Simulation summary

GeHfO8Si2 (P-1), at 12 GPa by LAK → mean electron mass 0.65 electron masses
LuO7ScSi2 (C2), +3.6% biaxial strain in the (100) plane by GGA-PBE → mean electron mass 2.69 electron masses
Ta2O5 (Pmm2), +3% biaxial strain in the (100) plane, other dimensions held by GGA-PBE → mean electron mass 0.60 electron masses
Cd3S8Zn5 (P3m1) by r²SCAN → mean electron mass 0.21 electron masses
bronze-phase titanium(IV) oxide, +2.4% biaxial strain in the (010) plane, other dimensions held by GFN1-xTB (tight binding) (remark: doubtful) → mean electron mass 2.72 electron masses [lab value: unstrained TiO2 (anatase, I41/amd): electron mass 1 m_e (smallest effective mass, slightly oxygen-deficient)]
Mo2SSe7W2 (Pm), +3% biaxial strain in the (001) plane by GFN1-xTB (tight binding) (remark: doubtful: it relaxed to a cell whose proportions differ from the given one's by over 8%) → mean electron mass 0.91 electron masses
CO8Si3 (C2/m) by DFT-LDA (remark: doubtful) → mean electron mass 2.54 electron masses
BaO (baria) (P4/nmm) by GLLB-SC → mean electron mass 0.73 electron masses [lab value: BaO (phase not stated): electron mass 0.59 m_e (600 K, Hall mobility)]
MgO6Zn5 (P3m1), -1% biaxial strain in the (0001) plane by GGA-PBE → mean electron mass 0.18 electron masses
MoS3Se5W3 (P3m1) by GFN1-xTB (tight binding) → mean electron mass 1.01 electron masses
Al2AsB2N3 (Pmm2) by mBJ → mean electron mass 0.62 electron masses
HfO6PbSr2 (Fm-3m) by r²SCAN (remark: doubtful) → mean electron mass 0.34 electron masses